At the r2SCAN+rVV10 level, a full inhibitor layer of 2,2,6,6-tetramethyl-3,5-heptanedione (enol) (bound by Hthd → C11H19O2* + ½ H2) on clean (110) surface of molybdenum (lateral cell area 1.54 nm², 1.3 molecules per square nanometre) shows a mean interatomic distance of the C-Mo bonds to the surface of 2.33 angstrom, a mean interatomic distance of the O-Mo bonds to the surface of 2.19 angstrom, a mean Bader charge of the largest adsorbed fragment of a molecule of -1.92 e and a change in cell dipole moment relative to the uninhibited surface, positive with the positive end outward of 1.17 e Å.